Relaxed structures from a DFT study of C on Si's site at the C core of the basal 90° Shockley partial in SiC (P63mc)

They can include metastable forms and reference structures, such as a clean host or a free molecule. Learned potentials proposed many of the starting structures, and made any amorphous part.

The defect in the dipole's cell (C449Si447, charge +2), relaxed in r2SCAN:
896
Lattice="19.5527 -20.1928 -1.5565 17.7566 20.1928 1.5522 0 0 12.3107" pbc="T T T"
C 8.873 -2.846 -0.068
C 17.582 -17.965 -0.014
Si 19.371 -17.342 -0.009
C 19.457 -15.449 -0.01
Si 15.94 -14.794 -0.01
Si 21.243 -14.824 -0.011
C 15.969 -12.902 -0.01
C 21.284 -12.922 -0.013
Si 14.206 -12.273 -0.01
Si 19.511 -12.287 -0.011
Si 24.852 -12.311 -0.019
C 14.201 -10.395 -0.011
C 19.518 -10.395 -0.011
C 24.865 -10.402 -0.014
Si 12.427 -9.79 -0.012
Si 17.74 -9.764 -0.01
Si 23.082 -9.756 -0.011
Si 28.432 -9.761 -0.015
C 12.403 -7.907 -0.017
C 17.715 -7.869 -0.01
C 23.073 -7.846 -0.009
C 28.441 -7.833 -0.008
Si 8.876 -7.402 -0.026
Si 14.165 -7.276 -0.013
Si 19.487 -7.24 -0.009
Si 24.856 -7.199 -0.008
Si 30.234 -7.205 -0.016
C 8.876 -5.555 -0.044
C 14.112 -5.391 -0.012
C 19.428 -5.349 -0.008
C 24.826 -5.288 -0.003
C 30.261 -5.289 -0.02
Si 10.596 -4.904 -0.015
Si 5.39 -4.827 -0.014
Si 15.865 -4.743 -0.008
Si 21.197 -4.707 -0.009
Si 32.081 -4.689 -0.01
Si 26.617 -4.619 0.032
C 10.348 -2.964 -0.021
C 5.469 -2.941 -0.014
C 15.747 -2.85 -0.003
C 21.078 -2.811 -0.011
C 32.166 -2.783 -0.016
Si 3.774 -2.24 0.013
Si 13.968 -2.238 0.005
Si 19.261 -2.197 -0.006
Si 24.64 -2.117 0.013
Si 30.376 -2.108 -0.028
C 13.8 -0.354 0.026
C 19.055 -0.312 -0.004
C 36.016 -0.304 -0.006
C 26.562 -2.685 0.092
C 4.062 -0.35 0.067
Si 5.93 0.24 0.12
Si 12.045 0.266 0.09
Si 27.171 0.536 0.372
C 8.133 -3.057 1.217
Si 9.421 0.229 1.185
Si 25.08 0.533 1.404
C 8.977 2.097 1.418
C 20.235 -17.982 1.533
C 22.122 -15.469 1.529
C 16.808 -15.431 1.528
Si 23.919 -14.852 1.522
Si 18.585 -14.807 1.528
C 13.326 -12.88 1.529
C 18.623 -12.911 1.528
C 23.955 -12.943 1.522
Si 16.856 -12.279 1.528
Si 22.178 -12.296 1.526
C 11.549 -10.409 1.528
C 16.856 -10.394 1.528
C 22.189 -10.396 1.528
C 27.539 -10.412 1.524
Si 9.773 -9.821 1.531
Si 15.082 -9.773 1.528
Si 20.406 -9.761 1.529
Si 25.759 -9.755 1.526
C 9.761 -7.952 1.521
C 15.054 -7.885 1.525
C 20.387 -7.861 1.53
C 25.76 -7.834 1.53
Si 11.519 -7.325 1.524
Si 16.82 -7.254 1.528
Si 22.164 -7.226 1.53
Si 27.547 -7.188 1.536
C 6.247 -5.467 1.521
C 11.486 -5.439 1.52
C 16.76 -5.366 1.53
C 22.113 -5.331 1.532
C 27.555 -5.269 1.548
Si 8.015 -4.949 1.471
Si 13.228 -4.779 1.524
Si 18.52 -4.725 1.531
Si 23.889 -4.677 1.534
Si 29.384 -4.656 1.534
C 2.889 -2.875 1.543
C 13.099 -2.887 1.511
C 18.399 -2.831 1.532
C 23.771 -2.783 1.536
C 29.455 -2.759 1.534
Si 6.378 -2.377 1.485
Si 11.323 -2.298 1.522
Si 16.6 -2.213 1.537
Si 21.935 -2.176 1.533
Si 33.118 -2.173 1.528
C 1.35 -0.319 1.549
C 21.692 -0.294 1.53
C 33.364 -0.28 1.501
Si 19.896 0.328 1.54
Si 35.163 0.337 1.524
Si 29.928 0.394 1.525
C 3.358 2.19 1.549
C 19.727 2.22 1.542
Si 5.18 2.795 1.544
Si 10.768 2.774 1.519
Si 16.167 2.829 1.546
Si 21.473 2.863 1.54
Si 31.86 2.894 1.545
C 5.253 4.691 1.534
C 10.693 4.664 1.532
C 16.073 4.716 1.543
C 21.398 4.748 1.546
C 31.922 4.782 1.544
Si 7.056 5.307 1.512
Si 12.478 5.325 1.541
Si 17.845 5.358 1.544
Si 28.427 5.456 1.55
C 7.08 7.225 1.527
C 12.446 7.229 1.541
C 17.8 7.252 1.544
C 23.119 7.281 1.549
C 28.426 7.323 1.545
Si 10.657 7.858 1.539
Si 16.017 7.873 1.544
Si 21.342 7.883 1.546
C 10.658 9.772 1.542
C 16.008 9.766 1.545
C 21.328 9.764 1.544
C 26.642 9.775 1.542
Si 14.23 10.404 1.545
Si 19.555 10.393 1.545
Si 24.861 10.367 1.544
C 24.858 12.237 1.541
C 14.252 12.309 1.548
C 19.569 12.284 1.547
Si 16.039 12.93 1.548
Si 21.34 12.89 1.546
C 21.383 14.773 1.547
Si 27.661 -2.093 1.609
C 11.143 -0.414 1.562
C 16.394 -0.327 1.557
Si 3.152 0.301 1.565
Si 14.587 0.296 1.585
C 14.393 2.184 1.551
C 30.085 2.289 1.559
C 24.912 2.385 1.552
Si 26.664 2.989 1.603
C 26.666 4.846 1.575
Si 23.149 5.4 1.553
Si 26.651 7.909 1.551
C 16.097 14.824 1.55
Si 17.889 15.448 1.551
C 18.01 17.345 1.556
Si 16.257 17.994 1.553
C 6.747 -0.547 1.735
C 28.157 -0.24 1.738
C 8.275 -0.56 2.413
Si 8.819 -2.38 2.865
C 8.872 -5.486 3.03
Si 24.68 -2.121 3.045
C 24.409 -0.238 3.002
C 30.822 -0.249 3.016
Si 22.555 0.358 3.049
Si 7.939 2.724 2.978
C 7.958 4.639 3.027
C 17.579 -17.964 3.067
Si 19.368 -17.341 3.07
C 19.455 -15.449 3.068
Si 15.95 -14.78 3.068
Si 21.242 -14.823 3.066
C 15.976 -12.894 3.068
C 21.283 -12.922 3.065
Si 14.208 -12.275 3.069
Si 19.51 -12.287 3.067
Si 24.855 -12.313 3.059
C 14.203 -10.397 3.068
C 19.517 -10.395 3.068
C 24.866 -10.403 3.065
Si 12.429 -9.793 3.065
Si 17.739 -9.765 3.068
Si 23.083 -9.757 3.067
Si 28.432 -9.761 3.066
C 12.408 -7.915 3.058
C 17.712 -7.87 3.068
C 23.073 -7.847 3.069
C 28.441 -7.833 3.075
Si 8.877 -7.359 3.054
Si 14.167 -7.279 3.062
Si 19.485 -7.241 3.069
Si 24.856 -7.201 3.069
Si 30.234 -7.206 3.077
C 14.116 -5.397 3.058
C 19.426 -5.351 3.07
C 24.828 -5.291 3.07
C 30.263 -5.29 3.085
Si 5.402 -4.831 3.072
Si 10.61 -4.835 3.058
Si 15.863 -4.743 3.066
Si 21.194 -4.709 3.07
Si 32.088 -4.697 3.076
Si 26.62 -4.622 3.077
C 5.527 -2.953 3.051
C 10.566 -2.938 3.059
C 15.741 -2.848 3.065
C 21.072 -2.816 3.07
C 32.186 -2.802 3.08
C 26.57 -2.689 3.079
Si 3.796 -2.254 3.071
Si 13.95 -2.244 3.071
Si 19.257 -2.199 3.072
Si 30.414 -2.112 3.071
C 3.98 -0.358 3.104
C 13.688 -0.362 3.128
C 19.045 -0.315 3.072
C 36.006 -0.302 3.075
Si 5.765 0.229 3.132
Si 0.505 0.321 3.092
Si 17.253 0.314 3.084
Si 32.566 0.361 3.053
C 6.075 2.119 3.06
C 11.667 2.121 3.081
C 17.075 2.206 3.082
C 22.356 2.245 3.082
C 32.713 2.256 3.077
C 27.529 2.377 3.15
Si 2.487 2.83 3.092
Si 13.464 2.79 3.088
Si 18.832 2.844 3.079
Si 24.073 2.927 3.102
Si 34.487 2.872 3.077
Si 29.279 2.998 3.094
C 13.381 4.684 3.08
C 18.744 4.731 3.082
C 24.032 4.8 3.102
C 29.302 4.852 3.084
Si 9.762 5.285 3.067
Si 15.164 5.34 3.083
Si 20.504 5.372 3.084
Si 25.784 5.441 3.109
Si 31.072 5.436 3.083
C 9.76 7.207 3.076
C 15.124 7.24 3.083
C 20.464 7.261 3.084
C 25.77 7.31 3.094
Si 7.979 7.864 3.071
Si 13.336 7.865 3.083
Si 18.685 7.878 3.083
Si 23.993 7.896 3.089
Si 29.312 7.916 3.084
C 13.333 9.768 3.084
C 18.672 9.764 3.084
C 23.98 9.764 3.084
Si 11.553 10.421 3.082
Si 16.898 10.399 3.084
Si 22.207 10.381 3.084
C 11.568 12.343 3.086
C 16.918 12.297 3.086
C 22.212 12.265 3.084
Si 23.981 12.846 3.079
Si 18.696 12.915 3.087
Si 13.366 12.952 3.085
C 18.752 14.806 3.089
C 13.412 14.851 3.087
Si 20.532 15.422 3.089
Si 15.221 15.467 3.089
C 15.332 17.366 3.09
Si 18.909 17.978 3.097
Si 11.819 0.226 3.175
Si 27.877 0.564 3.444
Si 8.342 0.209 4.275
C 8.059 -3.016 4.473
Si 29.972 0.54 4.474
C 8.801 2.072 4.496
C 20.237 -17.981 4.607
C 22.123 -15.469 4.604
C 16.806 -15.433 4.607
Si 23.921 -14.853 4.596
Si 18.584 -14.809 4.607
C 13.323 -12.885 4.608
C 18.622 -12.912 4.606
C 23.955 -12.944 4.598
Si 16.856 -12.279 4.608
Si 22.178 -12.296 4.603
C 11.548 -10.405 4.605
C 16.856 -10.393 4.608
C 22.189 -10.396 4.605
C 27.538 -10.415 4.602
Si 9.771 -9.813 4.604
Si 15.081 -9.771 4.606
Si 20.407 -9.761 4.606
Si 25.759 -9.756 4.604
C 9.76 -7.944 4.592
C 15.052 -7.883 4.605
C 20.387 -7.859 4.608
C 25.759 -7.833 4.609
Si 11.522 -7.324 4.593
Si 16.818 -7.253 4.606
Si 22.167 -7.224 4.608
Si 27.543 -7.18 4.614
C 6.253 -5.47 4.601
C 11.498 -5.455 4.584
C 16.758 -5.366 4.607
C 22.119 -5.326 4.609
C 27.533 -5.246 4.626
Si 8.01 -4.879 4.564
Si 13.241 -4.795 4.603
Si 18.518 -4.725 4.608
Si 23.9 -4.67 4.607
Si 29.338 -4.605 4.61
C 2.908 -2.87 4.617
C 13.169 -2.914 4.608
C 18.395 -2.832 4.609
C 23.804 -2.768 4.599
C 29.338 -2.631 4.606
Si 11.412 -2.361 4.627
Si 6.379 -2.307 4.599
Si 16.598 -2.215 4.61
Si 21.945 -2.174 4.603
Si 33.13 -2.174 4.611
C 1.367 -0.32 4.639
C 16.4 -0.33 4.618
C 21.692 -0.294 4.58
C 33.365 -0.282 4.608
Si 14.597 0.29 4.632
Si 19.895 0.327 4.601
Si 35.162 0.337 4.618
Si 25.12 0.385 4.6
C 3.373 2.183 4.632
C 14.4 2.181 4.619
C 19.722 2.219 4.616
C 24.959 2.284 4.633
C 30.143 2.391 4.623
Si 10.689 2.691 4.594
Si 5.202 2.778 4.623
Si 16.169 2.827 4.619
Si 21.466 2.863 4.618
Si 31.893 2.937 4.619
C 10.658 4.618 4.609
C 5.26 4.68 4.614
C 16.075 4.715 4.62
C 21.395 4.749 4.622
C 31.942 4.811 4.62
Si 7.064 5.294 4.589
Si 12.458 5.301 4.616
Si 17.845 5.357 4.621
Si 23.142 5.413 4.629
Si 28.428 5.446 4.633
C 7.082 7.217 4.606
C 12.438 7.216 4.618
C 17.801 7.251 4.622
C 23.115 7.288 4.627
C 28.427 7.317 4.626
Si 10.655 7.857 4.615
Si 16.017 7.873 4.621
Si 21.339 7.886 4.624
Si 26.651 7.908 4.63
C 10.658 9.772 4.62
C 16.008 9.766 4.622
C 21.326 9.764 4.623
C 26.642 9.772 4.622
Si 14.23 10.406 4.622
Si 19.555 10.393 4.623
Si 24.865 10.373 4.622
C 24.863 12.248 4.617
C 14.251 12.312 4.624
C 19.569 12.284 4.624
Si 16.039 12.931 4.625
Si 21.34 12.891 4.624
C 16.096 14.825 4.627
C 21.387 14.775 4.624
Si 17.889 15.45 4.629
C 18.008 17.348 4.635
Si 16.254 17.995 4.631
Si 27.379 -2.065 4.674
C 6.603 -0.413 4.668
Si 3.18 0.294 4.661
Si 26.671 2.971 4.677
C 26.664 4.834 4.651
C 11.022 -0.534 4.822
C 26.895 -0.233 4.799
C 9.484 -0.559 5.495
Si 8.973 -2.389 5.965
C 17.583 -17.965 6.142
Si 19.372 -17.342 6.146
C 19.457 -15.45 6.145
Si 15.939 -14.793 6.145
Si 21.244 -14.825 6.144
C 15.969 -12.901 6.145
C 21.284 -12.923 6.143
Si 14.205 -12.272 6.145
Si 19.511 -12.287 6.144
Si 24.854 -12.315 6.137
C 14.201 -10.395 6.145
C 19.518 -10.394 6.145
C 24.866 -10.404 6.142
Si 12.427 -9.788 6.145
Si 17.739 -9.763 6.146
Si 23.083 -9.758 6.144
Si 28.433 -9.762 6.141
C 12.403 -7.909 6.142
C 17.712 -7.868 6.146
C 23.073 -7.847 6.146
C 28.441 -7.834 6.148
Si 8.875 -7.357 6.127
Si 14.165 -7.279 6.146
Si 19.485 -7.24 6.147
Si 24.856 -7.2 6.148
Si 30.234 -7.205 6.14
C 8.882 -5.501 6.101
C 14.117 -5.399 6.148
C 19.425 -5.349 6.148
C 30.261 -5.289 6.136
Si 10.636 -4.887 6.138
Si 5.403 -4.822 6.136
Si 15.867 -4.745 6.149
Si 21.195 -4.707 6.147
Si 32.081 -4.689 6.145
C 10.646 -3.055 6.143
C 5.501 -2.935 6.134
C 21.075 -2.811 6.144
C 32.166 -2.783 6.14
Si 19.256 -2.198 6.149
Si 30.376 -2.108 6.128
C 24.233 -0.262 6.104
C 36.018 -0.304 6.15
C 30.645 -0.216 6.08
Si 22.491 0.349 6.129
Si 32.499 0.371 6.125
C 11.693 2.122 6.136
Si 7.952 2.719 6.082
Si 13.474 2.801 6.149
C 7.963 4.635 6.125
Si 9.763 5.285 6.143
Si 7.98 7.86 6.149
C 24.826 -5.288 6.153
Si 26.617 -4.619 6.187
C 15.761 -2.854 6.155
C 26.562 -2.685 6.247
Si 3.797 -2.243 6.164
Si 13.985 -2.25 6.154
Si 24.639 -2.117 6.168
C 4.061 -0.352 6.22
C 13.784 -0.363 6.176
C 19.053 -0.313 6.15
Si 11.998 0.236 6.205
Si 0.503 0.32 6.166
Si 17.246 0.312 6.16
C 6.105 2.13 6.178
C 17.07 2.203 6.16
C 22.347 2.245 6.152
C 32.701 2.258 6.156
C 27.516 2.353 6.228
Si 2.487 2.831 6.166
Si 18.83 2.841 6.158
Si 24.068 2.931 6.156
Si 29.27 2.947 6.177
Si 34.483 2.869 6.159
C 13.386 4.689 6.154
C 18.743 4.728 6.16
C 24.029 4.801 6.161
C 29.295 4.822 6.17
Si 15.166 5.342 6.156
Si 20.504 5.371 6.162
Si 25.784 5.439 6.183
Si 31.064 5.426 6.161
C 9.761 7.207 6.153
C 15.126 7.241 6.159
C 20.464 7.26 6.163
C 25.77 7.309 6.171
Si 13.337 7.863 6.156
Si 18.685 7.877 6.161
Si 23.993 7.897 6.166
Si 29.311 7.92 6.162
C 13.334 9.765 6.159
C 18.672 9.764 6.162
C 23.982 9.767 6.161
Si 11.556 10.415 6.16
Si 16.898 10.399 6.162
Si 22.208 10.383 6.162
C 11.574 12.331 6.164
C 16.918 12.298 6.164
C 22.214 12.265 6.161
Si 13.369 12.949 6.165
Si 18.697 12.916 6.164
Si 23.984 12.854 6.158
C 13.419 14.848 6.169
C 18.755 14.808 6.166
Si 20.537 15.425 6.166
Si 15.225 15.466 6.168
C 15.341 17.364 6.172
Si 18.921 17.978 6.173
Si 5.926 0.238 6.257
Si 27.171 0.536 6.527
Si 9.412 0.206 7.326
Si 8.018 -4.882 7.62
C 8.073 -3.031 7.552
Si 25.08 0.533 7.56
C 8.977 2.085 7.564
C 20.237 -17.982 7.688
C 22.123 -15.47 7.684
C 16.808 -15.43 7.683
Si 23.92 -14.854 7.677
Si 18.584 -14.807 7.683
C 13.325 -12.878 7.685
C 18.622 -12.911 7.683
C 23.955 -12.945 7.677
Si 16.855 -12.279 7.683
Si 22.177 -12.296 7.681
C 11.546 -10.402 7.686
C 16.856 -10.393 7.684
C 22.189 -10.397 7.683
C 27.54 -10.414 7.679
Si 9.769 -9.807 7.684
Si 15.081 -9.771 7.685
Si 20.406 -9.761 7.684
Si 25.76 -9.757 7.681
C 9.756 -7.933 7.676
C 15.052 -7.883 7.686
C 20.386 -7.861 7.685
C 25.76 -7.835 7.685
Si 11.522 -7.322 7.686
Si 16.818 -7.253 7.687
Si 22.164 -7.226 7.685
Si 27.548 -7.189 7.691
C 6.253 -5.461 7.676
C 11.496 -5.454 7.691
C 16.758 -5.365 7.691
C 22.112 -5.331 7.687
C 27.555 -5.27 7.703
Si 13.234 -4.78 7.686
Si 18.519 -4.725 7.689
Si 23.888 -4.677 7.689
Si 29.384 -4.656 7.689
C 2.914 -2.875 7.706
C 13.153 -2.888 7.697
C 18.397 -2.831 7.692
C 23.77 -2.783 7.691
C 29.455 -2.759 7.689
Si 6.372 -2.368 7.681
Si 11.393 -2.302 7.664
Si 16.597 -2.215 7.7
Si 21.934 -2.176 7.688
Si 33.12 -2.173 7.683
C 11.155 -0.417 7.728
C 1.354 -0.321 7.706
C 16.395 -0.329 7.709
C 21.691 -0.294 7.685
C 33.365 -0.28 7.657
Si 3.154 0.297 7.718
Si 14.59 0.292 7.723
Si 19.895 0.328 7.694
Si 35.164 0.336 7.679
Si 29.928 0.394 7.68
C 3.363 2.186 7.707
C 14.388 2.181 7.7
C 19.726 2.22 7.696
C 30.085 2.289 7.715
C 24.913 2.385 7.708
Si 5.186 2.79 7.695
Si 10.762 2.764 7.662
Si 16.164 2.827 7.698
Si 21.472 2.863 7.695
Si 31.859 2.895 7.7
C 5.256 4.686 7.693
C 10.694 4.658 7.685
C 16.072 4.715 7.697
C 21.398 4.748 7.701
C 26.667 4.847 7.731
C 31.922 4.783 7.7
Si 7.061 5.295 7.665
Si 12.477 5.321 7.693
Si 17.844 5.357 7.698
Si 23.149 5.401 7.708
Si 28.427 5.458 7.705
C 7.082 7.216 7.687
C 12.446 7.227 7.696
C 17.8 7.251 7.7
C 23.119 7.281 7.705
C 28.426 7.326 7.7
Si 10.657 7.855 7.693
Si 16.016 7.873 7.699
Si 21.342 7.884 7.702
Si 26.651 7.913 7.707
C 10.658 9.77 7.698
C 16.008 9.766 7.7
C 21.328 9.763 7.7
C 26.642 9.779 7.699
Si 14.23 10.404 7.7
Si 19.556 10.394 7.701
Si 24.865 10.377 7.699
C 24.862 12.248 7.695
C 14.252 12.309 7.703
C 19.571 12.285 7.702
Si 16.04 12.93 7.703
Si 21.343 12.892 7.7
C 16.099 14.824 7.706
C 21.389 14.776 7.701
Si 17.894 15.448 7.707
C 18.02 17.345 7.713
Si 16.263 17.994 7.709
Si 27.661 -2.094 7.764
Si 26.665 2.99 7.759
C 6.729 -0.533 7.89
C 28.157 -0.24 7.893
C 8.239 -0.527 8.57
Si 8.811 -2.355 9.109
Si 7.952 2.694 9.111
C 17.578 -17.964 9.221
Si 19.367 -17.341 9.224
C 19.454 -15.448 9.222
Si 15.95 -14.78 9.223
Si 21.241 -14.823 9.221
C 15.976 -12.893 9.223
C 21.282 -12.922 9.22
Si 14.207 -12.274 9.225
Si 19.51 -12.287 9.222
Si 24.855 -12.315 9.214
C 14.202 -10.397 9.224
C 19.517 -10.395 9.223
C 24.867 -10.404 9.22
Si 12.429 -9.791 9.224
Si 17.739 -9.765 9.223
Si 23.083 -9.758 9.222
Si 28.432 -9.761 9.221
C 12.408 -7.912 9.223
C 17.713 -7.87 9.224
C 23.074 -7.847 9.224
C 28.441 -7.833 9.23
Si 8.873 -7.343 9.211
Si 14.165 -7.274 9.225
Si 19.485 -7.241 9.225
Si 24.857 -7.201 9.224
Si 30.234 -7.205 9.232
C 8.865 -5.457 9.196
C 14.111 -5.387 9.231
C 19.426 -5.351 9.227
C 24.828 -5.291 9.225
C 30.263 -5.29 9.24
Si 5.412 -4.827 9.225
Si 10.608 -4.822 9.204
Si 15.863 -4.741 9.231
Si 21.194 -4.709 9.226
Si 32.088 -4.696 9.231
Si 26.62 -4.622 9.232
C 10.558 -2.914 9.198
C 15.738 -2.847 9.244
C 21.072 -2.816 9.226
C 32.186 -2.802 9.234
C 26.57 -2.689 9.234
Si 13.949 -2.238 9.247
Si 19.258 -2.199 9.23
Si 24.68 -2.121 9.2
Si 30.413 -2.112 9.226
C 19.045 -0.314 9.227
C 36.007 -0.302 9.23
C 24.409 -0.238 9.157
C 30.822 -0.249 9.171
Si 0.506 0.32 9.248
Si 17.253 0.315 9.238
Si 22.555 0.358 9.204
Si 32.566 0.361 9.208
C 6.085 2.112 9.225
C 11.676 2.125 9.237
C 17.074 2.206 9.235
C 22.356 2.245 9.237
C 32.713 2.256 9.232
Si 2.489 2.829 9.247
Si 13.476 2.796 9.241
Si 18.832 2.845 9.233
Si 34.487 2.872 9.232
Si 29.279 2.999 9.249
C 7.97 4.614 9.195
C 13.384 4.686 9.235
C 18.744 4.731 9.236
C 29.301 4.853 9.24
Si 9.77 5.28 9.221
Si 15.167 5.342 9.237
Si 20.504 5.373 9.239
Si 31.071 5.438 9.238
C 9.761 7.202 9.232
C 15.125 7.241 9.238
C 20.464 7.262 9.24
C 25.77 7.311 9.249
Si 7.98 7.861 9.227
Si 13.337 7.865 9.237
Si 18.685 7.878 9.238
Si 23.994 7.899 9.244
Si 29.31 7.92 9.24
C 13.333 9.768 9.239
C 18.672 9.765 9.239
C 23.982 9.769 9.239
Si 11.554 10.42 9.237
Si 16.899 10.4 9.239
Si 22.208 10.385 9.239
C 11.569 12.343 9.241
C 16.92 12.298 9.242
C 22.214 12.268 9.239
Si 18.699 12.916 9.242
Si 23.983 12.86 9.232
Si 13.366 12.952 9.24
C 18.758 14.807 9.245
C 13.413 14.852 9.242
Si 20.541 15.423 9.244
Si 15.223 15.468 9.244
C 15.334 17.366 9.244
C 5.553 -2.948 9.261
Si 3.807 -2.258 9.251
C 3.975 -0.36 9.267
C 13.717 -0.355 9.282
Si 5.748 0.227 9.286
Si 11.891 0.241 9.274
C 27.529 2.377 9.305
Si 24.073 2.927 9.257
C 24.032 4.8 9.257
Si 25.784 5.442 9.264
Si 18.924 17.976 9.255
Si 27.877 0.564 9.6
Si 8.27 0.191 10.323
Si 29.972 0.54 10.629
C 9.76 -7.948 10.743
C 21.692 -0.294 10.735
C 8.837 2.052 10.697
Si 7.065 5.288 10.747
C 20.235 -17.98 10.762
Si 22.037 -17.36 10.765
C 22.122 -15.467 10.758
C 16.806 -15.433 10.762
Si 23.919 -14.851 10.752
Si 18.584 -14.809 10.762
C 13.323 -12.886 10.764
C 18.622 -12.912 10.762
C 23.954 -12.943 10.752
Si 16.856 -12.279 10.763
Si 22.177 -12.296 10.758
C 11.548 -10.407 10.761
C 16.856 -10.393 10.763
C 22.189 -10.396 10.76
C 27.539 -10.414 10.756
Si 9.772 -9.818 10.755
Si 15.082 -9.771 10.762
Si 20.407 -9.761 10.761
Si 25.759 -9.755 10.759
C 15.054 -7.883 10.762
C 20.389 -7.859 10.763
C 25.759 -7.833 10.764
Si 11.517 -7.32 10.753
Si 16.82 -7.253 10.763
Si 22.167 -7.223 10.763
Si 27.543 -7.179 10.769
C 6.258 -5.459 10.765
C 11.479 -5.428 10.75
C 16.76 -5.366 10.766
C 22.12 -5.326 10.764
C 27.533 -5.246 10.781
Si 8.018 -4.909 10.753
Si 13.223 -4.777 10.768
Si 18.52 -4.725 10.766
Si 23.9 -4.67 10.762
Si 29.338 -4.605 10.765
C 2.896 -2.87 10.778
C 13.086 -2.874 10.796
C 18.398 -2.831 10.768
C 23.805 -2.767 10.755
C 29.338 -2.631 10.761
Si 6.398 -2.313 10.827
Si 11.298 -2.337 10.776
Si 16.602 -2.212 10.773
Si 21.947 -2.174 10.758
Si 33.129 -2.174 10.765
Si 27.379 -2.065 10.83
C 6.604 -0.421 10.841
C 1.365 -0.319 10.796
C 16.407 -0.326 10.777
C 33.365 -0.282 10.763
Si 3.176 0.296 10.822
Si 14.613 0.301 10.79
Si 19.895 0.328 10.756
Si 35.161 0.338 10.772
Si 25.12 0.385 10.755
C 3.375 2.183 10.788
C 14.406 2.188 10.777
C 19.722 2.22 10.771
C 24.959 2.284 10.789
C 30.143 2.391 10.778
Si 10.731 2.71 10.761
Si 5.203 2.779 10.782
Si 16.175 2.832 10.775
Si 21.466 2.864 10.773
Si 31.893 2.937 10.774
Si 26.671 2.971 10.832
C 10.668 4.622 10.767
C 5.261 4.679 10.77
C 16.078 4.718 10.775
C 21.395 4.75 10.777
C 26.664 4.834 10.806
C 31.942 4.811 10.775
Si 12.468 5.307 10.772
Si 17.848 5.359 10.776
Si 23.142 5.413 10.784
Si 28.427 5.447 10.788
C 7.083 7.212 10.761
C 12.44 7.219 10.774
C 17.802 7.253 10.777
C 23.115 7.289 10.781
C 28.426 7.318 10.781
Si 10.656 7.857 10.771
Si 16.018 7.874 10.776
Si 21.34 7.887 10.779
Si 26.651 7.91 10.784
C 10.658 9.771 10.775
C 16.008 9.767 10.777
C 21.327 9.766 10.778
C 26.641 9.774 10.774
Si 14.231 10.407 10.777
Si 19.556 10.395 10.778
Si 24.866 10.378 10.776
C 14.252 12.312 10.779
C 19.572 12.286 10.78
C 24.863 12.256 10.773
Si 16.04 12.931 10.78
Si 21.344 12.894 10.778
C 16.097 14.825 10.782
C 21.394 14.779 10.783
Si 17.891 15.45 10.783
C 18.011 17.348 10.788
Si 16.256 17.995 10.785
C 8.156 -2.948 10.917
C 11.049 -0.408 10.952
C 26.895 -0.233 10.954
C 9.687 -0.166 11.406
C 30.645 -0.216 12.236
C 24.233 -0.262 12.259
Si 0.5 0.322 12.322
Si 17.248 0.316 12.32
Si 22.491 0.349 12.285
Si 32.498 0.371 12.281
C 6.106 2.131 12.337
C 11.716 2.138 12.305
C 17.072 2.207 12.317
C 22.347 2.245 12.307
C 32.701 2.258 12.311
Si 7.948 2.719 12.267
Si 13.492 2.815 12.312
Si 18.832 2.843 12.314
Si 24.068 2.931 12.311
Si 29.27 2.946 12.332
Si 34.482 2.869 12.314
C 7.966 4.635 12.282
C 13.393 4.698 12.312
C 18.744 4.73 12.315
C 24.029 4.801 12.316
C 29.295 4.821 12.325
Si 9.766 5.287 12.302
Si 15.172 5.348 12.313
Si 20.505 5.372 12.317
Si 25.784 5.439 12.338
Si 31.065 5.425 12.316
C 9.761 7.208 12.308
C 15.128 7.245 12.314
C 20.464 7.261 12.318
C 25.769 7.309 12.325
Si 7.979 7.862 12.303
Si 13.339 7.865 12.313
Si 18.685 7.878 12.317
Si 23.993 7.896 12.32
Si 29.311 7.918 12.317
C 13.335 9.767 12.314
C 18.672 9.765 12.317
C 23.981 9.766 12.314
Si 11.556 10.416 12.315
Si 16.898 10.4 12.317
Si 22.209 10.384 12.316
C 11.574 12.331 12.319
C 16.918 12.298 12.319
C 22.216 12.27 12.317
Si 13.369 12.949 12.32
Si 18.697 12.916 12.319
Si 23.988 12.851 12.314
C 13.418 14.848 12.324
C 18.754 14.807 12.321
Si 20.534 15.425 12.321
Si 15.225 15.466 12.322
C 15.339 17.364 12.325
Si 18.913 17.978 12.329
C 27.516 2.353 12.384
